DFT results

TiN (100), bare, reaction [C2H5S]* + MoCl5 → Cl* + [C2H5S]MoCl4* at a full inhibitor layer of diethyl disulfide (bound by Et2S2 → 2 C2H5S*; 2.8 per nm²), less one molecule per cell,, 1.78 nm² cell, gas at 10 Pa | transition-state theory on rev-vdW-DF2//r2SCAN+rVV10 (remark: not checked against measurements; from a constrained structure, not a true saddle; with estimated vibrations) | log10 of the reaction probability at 400 °C 0.0